Simulation summary

Bis(ethylcyclopentadienyl)ruthenium adsorbed on a full inhibitor layer of bis(dimethylamino)dimethylsilane (bound by SiMe2(NMe2)2 → SiC4H12N* + C2H6N*; 1.3 per nm²) on bare W(110) slab (in-plane cell area 1.48 nm²) was studied in transition-state theory on r2SCAN+rVV10 (remark: not checked against measurements; with estimated vibrations), where its Arrhenius E_des for intact molecular desorption at 250 °C equals 0.65 eV, its log10 of the pre-exponential factor for molecular desorption in s⁻¹ at 250 °C equals 18.2, its log10 of the rate coefficient for molecular desorption in s⁻¹ at 150 °C equals 10.4, its log10 of the rate coefficient for molecular desorption in s⁻¹ at 250 °C equals 12.0 and its log10 of the rate coefficient for molecular desorption in s⁻¹ at 350 °C equals 13.0.
Within PBEsol ΔSCF on r2SCAN geometries, an aluminum–magnesium defect pair (Al_Zn–Mg_Zn) in wurtzite zinc monoxide (charge +1, atom: O with 1 Al at 1.79 Å, 1 Mg at 2.01 Å and 2 Zn at 2.05 Å, 1.8 Å from the defect) (remark: such values missed their lab check) is found to have an O 1s binding energy shift with respect to the pristine bulk of 0.94 eV.